## In4SnS4 in Pa-3, no. 205
r2SCAN meta-GGA results
shear modulus: 18 GPa
Young's modulus: 44 GPa

## Lu2Mo4O15 in P21/c
r2SCAN meta-GGA results
shear modulus: 32 GPa
Young's modulus: 79 GPa

## ScPd6Si4 in P-6m2, no. 187
DFT-LDA results
shear modulus: 59 GPa
Young's modulus: 162 GPa

## K6CdTe4 in P63mc
r2SCAN meta-GGA results
shear modulus: 7 GPa
Young's modulus: 19 GPa